Simulation summary

## scheelite-type PbWO4
HSE06+D3 results
magnetic moment per atom: 0.00 Bohr magnetons per atom

## TiNb7B8S8 in P3m1
r2SCAN results
magnetic moment per atom: 0.00 Bohr magnetons per atom